Simulation summary

Tb3GaTe2 (Immm) by r2SCAN+rVV10 => D_calc 7.92 g/cc, formation energy with respect to competing phases 17 meV per atom, density of states at the Fermi level 0.27 per eV per atom
SrSnO2 (P21/m) by rev-vdW-DF2 => D_calc 5.29 g/cc, formation energy with respect to competing phases 79 meV per atom
Ti6AuZn (Pm-3) by DFT (r2SCAN) => D_calc 7.00 g/cc, formation energy with respect to competing phases 10 meV per atom, cohesive energy 4.38 eV per atom, density of states at the Fermi level 1.07 per eV per atom
La3Sn4 (Cmcm) by DFT (r2SCAN) => D_calc 6.73 g/cc, formation energy with respect to competing phases -1 meV per atom, cohesive energy 4.39 eV per atom, density of states at the Fermi level 0.40 per eV per atom